DFT results

Within GGA-PBEsol, NiPtMo2 [Pmm2] is found to have a bulk modulus K of 284 GPa. Within AM05, HgAu2GeTe4 [I-42m] (on the lattice of Au2HgSiTe4) is found to have a DOS near EF (about ±0.2 eV) of 0.139 states/eV per atom. Within GFN1-xTB (tight binding), Al3GaInP5 [Imm2] (+0.5% biaxial strain in the (001) plane) is found to have an energy relative to the unstrained structure of 0.335 meV/atom and a mean in-plane stress (negative in compression) of 0.472 GPa. InLaF6 [Fm-3m] (+1% biaxial strain in the (001) plane) was studied in DSH+SOC, where its computed VBM–CBM gap equals 12.20 eV. InSc2YN4 [Pmm2] (-1% biaxial strain in the (010) plane) was studied in PBEsol on HSE06 bands + SOC, where its directionally averaged electron mobility at 300 K equals 359.7 cm²/(V s), its electron mobility μn (avg. in strained plane, T = 300 K) equals 476.9 cm²/(V s), its electron mobility perpendicular to the strained plane at 300 K equals 125.4 cm²/(V s), its μh (300 K, directional average) equals 136.8 cm²/(V s), its ⟨μh⟩ in the strained plane (300 K) equals 171.4 cm²/(V s) and its μp normal to the strained plane at 300 K equals 67.59 cm²/(V s). IrCoF6 [R-3] (at 3 GPa) was studied in HISS, where its volume per atom equals 12.1 Å^3/atom. Within GGA-PBEsol, TaGaBa2O6 [Fm-3m] is found to have a Voigt–Reuss–Hill shear modulus of 91.12 GPa, an E_Hill of 231.8 GPa, an elastic stiffness coefficient c11 of 257.5 GPa, an elastic stiffness coefficient c12 of 125.2 GPa and an elastic stiffness coefficient c44 of 112.9 GPa. Sr4N2HCl [R-3m] was studied in PBE0, where its computed minimum direct band gap equals 3.644 eV, its Voigt–Reuss–Hill shear modulus equals 30.99 GPa, its E_Hill equals 76.22 GPa, its elastic stiffness coefficient c11 equals 104.0 GPa, its elastic stiffness coefficient c12 equals 29.79 GPa and its elastic stiffness coefficient c13 equals 21.74 GPa. CdAg2SiO4 [I-42m] (on the lattice of Ag2ZnSiO4) was studied in N12, where its computed VBM–CBM gap equals 0.64 eV. Mg4SO3 [Amm2] was studied in r²SCAN, where its density ρ equals 2.510 g/cm3, its ⟨dNN⟩ equals 2.018 Å, its unit-cell parameter a equals 3.436 Å, its cell length b equals 7.896 Å, its c-axis length equals 8.646 Å and its mean S–neighbor distance (4 nearest neighbors) equals 2.343 Å. Within LDA, KRbI2BrCl [P1] is found to have an electron effective mass m* of 0.64 m₀. LiAg2SbTe4 [I-42m] was studied in r²SCAN (remark: doubtful: the gap is so narrow that the bands may be inverted), where its electron effective mass m* equals 0.07 m₀. Ag2Pd6B [Fm-3m] was studied in GGA-PBEsol, where its bulk modulus K equals 176 GPa. GaNiPdTi [F-43m] (on the lattice of TiPdNiAl) was studied in r²SCAN (remark: without LO-TO splitting), where its ω_max(Γ) equals 227 cm^-1. ZnAlPSe [R3m] (+0.8% biaxial strain in the (0001) plane) was studied in GGA-PBEsol (remark: without LO-TO splitting), where its ω_max(Γ) equals 427 cm^-1. Within MACE-MPA-0 (machine-learned potential), Pb6CdSTe6 [R3m] (+0.75% biaxial strain in the (0001) plane) is found to have an energy relative to the unstrained structure of 0.680 meV/atom and a mean in-plane stress (negative in compression) of 0.436 GPa.